* oxygen-vacancy–nitrogen complex near the interface of an amorphous HfO₂ film on amorphous InGaZn₄O₇, in the amorphous InGaZn₄O₇, 1.8 Å away from interface 1: r²SCAN (remark: one site in one model; shallow levels aren't counted; the defect moves or rebonds away from this site; includes a wider rearrangement of the stack; a more oxidized form may be more stable) q(EF = E_VBM), a-InGaZn₄O₇ 5 e